Within r2SCAN-D4//ωB97X-D3(BJ), the gas-phase dissociative electron attachment e⁻ + WCl2(NH2) → WCl(NH2)⁻ + Cl (remark: not checked against measurements) is found to have a thermodynamic threshold (T = 0 K) of 3.75 eV.